Computed values

With PBEsol+DMFT, we obtain for Ti-site Ru (Ru_{Ti}) in half-Heusler TiPtGe (1-in-8 replacement) a highest long-lived on-site d-electron moment in the paramagnetic (PM) phase of 0.966 μB and a max. instantaneous d moment of 1.755 μB.
Calculations on a (11-20)-oriented surface of trigonal BaCuTeO6 (P312) (film thickness 7.7 Å) with PBEsol+DMFT yield a highest long-lived on-site d-electron moment in the paramagnetic (PM) phase of 0.023 μB, a max. instantaneous d moment of 0.827 μB and a mass enhancement m*/m of 1.006.
With PBEsol+DMFT, we obtain for a neutral W interstitial in HfWRuC (P-6m2) (32-atom cell) a highest long-lived on-site d-electron moment in the paramagnetic (PM) phase of 0.109 μB and a max. instantaneous d moment of 1.539 μB.
With PBEsol+DMFT, we obtain for tetragonal Cs2FeF4 (I4/mmm) a highest long-lived on-site d-electron moment in the paramagnetic (PM) phase of 3.921 μB and a max. instantaneous d moment of 3.930 μB.
Calculations on S substituting for O (site 4 of 4) in BaRuO4 (P21/c) (1 in 16) with PBEsol+DMFT yield a highest long-lived on-site d-electron moment in the paramagnetic (PM) phase of 1.299 μB and a max. instantaneous d moment of 1.966 μB.
Calculations on Mo substituting for Al in Pt3Al (Pm-3m) (1 in 8) with PBEsol+DMFT yield a highest long-lived on-site d-electron moment in the paramagnetic (PM) phase of 0.000 μB and a max. instantaneous d moment of 1.771 μB.
Calculations on a (110)-oriented surface of tetragonal CrPd4 (I4/m) (film thickness 8.6 Å) with PBEsol+DMFT (remark: not the ground state) yield a highest long-lived on-site d-electron moment in the paramagnetic (PM) phase of 4.273 μB and a max. instantaneous d moment of 4.372 μB.
With PBEsol+DMFT, we obtain for alpha-PbO2-type titania a highest long-lived on-site d-electron moment in the paramagnetic (PM) phase of 0.056 μB and a max. instantaneous d moment of 1.155 μB.